a single Ir adatom on Cu(110) under 1.5% of biaxial compression by GGA-PBEsol (remark: the same calculation in r2SCAN+rVV10 missed its lab check on metal adatoms; the adatom is metastable, as it's lower once it enters or rearranges the surface) => adsorption energy from the free atom (negative if bound) -6.338 eV